{"compound": "MoOBr(ads) on Mo5Si3(110) with Si termination", "method": "detailed balance with unit sticking on rev-vdW-DF2", "remark": "this method missed its lab check on binding energies", "log10 of the desorption rate constant in s⁻¹ at 200 °C": -35.0, "log10 of the desorption rate constant in s⁻¹ at 300 °C": -25.6, "log10 of the desorption rate constant in s⁻¹ at 400 °C": -19.0}
{"compound": "Hf2Si2O5N2 (amorphous)", "system": "reaction Si-N + HBr → Si-Br + H-N of one molecule with one Si-N bond, at one 1.75 Å bond picked for a low transition state and as typical, with the attacked Si bonded to 2 O and 2 N, and the leaving N to 3 Si at angles of 110° and 120° to the bond", "method": "transition-state theory on r²SCAN+rVV10", "remark": "not checked against measurements; a learned potential made the glass; other bonds change too; may be several orders of magnitude too high; the search is unsure in glasses with a metal; includes the molecule's move from another atom, where it may react more easily; the attacked bond doesn't fully break; a higher saddle may lie on the way; no tunnelling or back reaction", "base-10 logarithm of the unimolecular rate constant in s⁻¹ for reaction of the pre-reactive complex at 25 °C": 7.1}